{"formula": "FeZr3N", "sg": "Cmcm", "xc": "r²SCAN+rVV10", "average DOS within approximately ±0.2 eV of the Fermi level [states/eV per atom]": 0.600}
{"formula": "Sc2YCaSe4", "sg": "P2/m", "case": "neutral Y(i) center, calculated in a cell of 32 atoms", "xc": "DFT-HSE06", "average DOS within approximately ±0.4 eV of the Fermi level [states/eV per atom]": 0.413}
{"formula": "Al7Ag5", "sg": "P2/m", "case": "neutral V(Ag) center (next to 6 Ag and 6 Al), Al-rich environment, 24 atoms per supercell", "xc": "LAK", "remark": "doubtful: it includes the strain energy of another functional's geometry", "formation enthalpy [eV]": 0.49}
{"formula": "Mo2Se3Te", "sg": "Pm", "case": "W(Mo) center (next to 2 Mo, 5 Se and 1 Te), 1 out of 8", "xc": "DFT-r2SCAN", "remark": "doubtful: it includes the strain energy of another functional's geometry", "substitutional energy [eV]": 0.36}
{"formula": "CdPb3SeTe3", "sg": "Amm2", "case": "(010) slab, 17.6 Å thick film", "xc": "DFT-r2SCAN", "electron affinity (EA) [eV]": 3.80}
{"formula": "CoRh2", "case": "thin (0001)-oriented layer, film thickness ~13 Å, {111}-oriented with respect to the parent cubic axes, Ag in place of the outermost Rh", "xc": "DFT-r2SCAN", "remark": "doubtful", "net spin moment [Bohr magnetons per atom]": 0.88}
{"formula": "Nb2CSe2", "case": "P(C) center in a sheet, 1 out of 9", "xc": "DFT (LDA)", "workfunction [eV]": 5.25}
{"formula": "IrCdRbCl6", "sg": "P312", "xc": "MACE-MPA-0+D3(BJ) (machine-learned potential)", "wavenumber of the lowest-lying optical phonon at the Brillouin zone centre (negative if imaginary) [cm⁻¹]": 35.79}
{"formula": "Zn2HgSeTe2", "sg": "P3m1", "case": "Au(Zn) center (site 2 of 4), 1 out of 12", "xc": "DFT-r2SCAN", "remark": "doubtful: the moment doesn't fit the electron count, so bands are partly filled on this k-mesh", "total spin moment m_s of the cell [μ_B]": 0.555, "maximum spin magnetic moment on a single atom [μ_B]": 0.046}
{"formula": "BiSnFe2O6", "sg": "R3", "case": "Co(Fe) center (3-fold site), 1 out of 8", "xc": "DFT-r2SCAN", "remark": "not the ground state", "average DOS within approximately ±0.4 eV of the Fermi level [states/eV per atom]": 0.325, "spin polarization near the Fermi level [%]": -99.98, "total spin moment m_s of the cell [μ_B]": 35, "maximum spin magnetic moment on a single atom [μ_B]": 3.892}
{"formula": "AgBaI3", "sg": "C2/m", "case": "(001) slab, 20.3 Å thick film", "xc": "optB88-vdW", "calculated band gap [eV]": 2.64}
{"formula": "Ga2In3P2As3", "sg": "Cm", "case": "(010) slab, 4.1 Å thick film", "xc": "DFT (LDA)", "electron affinity (EA) [eV]": 3.69}
{"formula": "ZnCd5S4Te2", "sg": "P3m1", "case": "neutral V(S) center (site 3 of 4), calculated in a cell of 36 atoms", "xc": "DFT-HSE06", "calculated largest gap near E_F [eV]": 0.792, "calculated occupied-unoccupied gap [eV]": 0.792}
{"formula": "Sn2InPd8", "sg": "Immm", "case": "(001) slab, 18.2 Å thick film", "xc": "N12", "workfunction [eV]": 4.41}
{"formula": "Na2UI6", "sg": "R-3", "case": "sheet, 1 layer", "xc": "PET-OMat-S+D3(BJ) (machine-learned potential)", "cleavage energy [J/m²]": 0.20}
{"formula": "MgLa2Pt3Sn4", "sg": "C222", "case": "Zn substituting for Sn (site 3 of 3), 1 in 12", "xc": "DFT-r2SCAN", "average DOS within approximately ±0.4 eV of the Fermi level [states/eV per atom]": 0.432}